Computed values

Calculations on monoclinic C1 Ge2 La6 (#14) with DFT (r2SCAN) yield a resistivity times mean free path along worst axis of 98.7 ×10⁻¹⁶ Ω m² and a spin polarisation of current of 51 %.

Calculations on rhombohedral F6 Fr2 K1 V1 (#166) with r2SCAN+U shifted to the HSE06 gap yield a refractive index at long wavelengths of 1.54, an electronic permittivity of 2.38, a refractive index at 589 nm of 1.55, a Abbe number of 81, an onset of direct absorption at 1 per μm of 7.18 eV and a calculated onset above band gap of 3.49 eV.

Calculations on orthorhombic Ga3 Pt5 Sr1 (#63) with DFT (r2SCAN) yield a volume of 18.5 Å³/atom.

With DFT (r2SCAN), we obtain for LaAgAu (Immm) a unscreened plasma energy of free electrons of 4.57 eV, a least unscreened plasma energy over polarisations of 3.73 eV, a lowest plasmon of 10.53 eV, a plasmonic quality −ε1/ε2 at 633 nm of 1.0, a sunlight absorbed by an opaque piece of 35 % and a daylight through a 10 nm film of 42 %.

With DFT (r2SCAN), we obtain for Bi2CdGeO6 (Pbcn) an electrons per atom (filled shells, Ge 4s) of 0.5, a band centre from the valence band top (filled shells, Ge 4s) of -7.04 eV, an electrons per atom (filled shells, Ge 4p) of 1.0, a band centre from the valence band top (filled shells, Ge 4p) of -4.06 eV, an electrons per atom (filled shells, O 2p) of 5.1 and a band centre from the valence band top (filled shells, O 2p) of -2.50 eV.

With DFT (r2SCAN), we obtain for rhombohedral As4 P1 Se3 Y8 (#166) an interband ε2 (3 eV) of 8.3 and an interband ε2 (5 eV) of 8.9.

Calculations on triclinic Ca4 K2 O21 Si8 (#2) with hybrid DFT (HSE06) yield a calculated band gap of 6.39 eV.

With DFT (r2SCAN), we obtain for cubic Ta1 V4 W1 (#216) a states at Fermi level with spin-orbit coupling of 0.24 per eV per atom and a cohesive energy with spin-orbit coupling of 5.73 eV/atom.

Calculations on triclinic Co1 Ni4 Pt7 (#2) with DFT (r2SCAN) yield a mean Bader basin volume (Co) of 9.8 Å³, a mean Bader basin volume (Ni) of 10.2 Å³ and a mean Bader basin volume (Pt) of 16.1 Å³.

Calculations on hexagonal Co1 K6 Se4 (#186) with r2SCAN+rVV10 yield a field gradient Vzz (Co) of -0.49 ×10²¹ V/m², a field gradient's asymmetry (Co) of 0.00, a quadrupole coupling size (Co) of 5.03 MHz and a highest NQR line (Co) of 1.08 MHz.

With DFT (r2SCAN), we obtain for hexagonal H3 Pu2 Se1 (#194) a volume of 15.0 Å³/atom.

With DFT (r2SCAN), we obtain for CrB-type ThRu a field gradient Vzz (Th) of -35.8 ×10²¹ V/m², a field gradient's asymmetry (Th) of 0.38, a quadrupole coupling size (Th) of 2693 MHz, a highest NQR line (Th) of 786 MHz, a field gradient Vzz (Ru) of -8.38 ×10²¹ V/m² and a field gradient's asymmetry (Ru) of 0.40.

Calculations on SrTiF5 (P21/c) with r2SCAN+U yield an energy above hull of 6 meV/atom and a density of 3.99 g/cm³.

Calculations on triclinic Ba1 O20 Ti11 (#2) with hybrid DFT (HSE06) yield a calculated band gap of 1.29 eV.

With hybrid DFT (HSE06), we obtain for triclinic C₂₂H₁₂Br₄FeO₂S₁₆ (#1) a calculated band gap of 0.00 eV.

Calculations on rhombohedral Ga1 Ni1 S2 (#160) with DFT (r2SCAN) yield a band centre from the Fermi level (filled shells, S 3p) of -5.22 eV.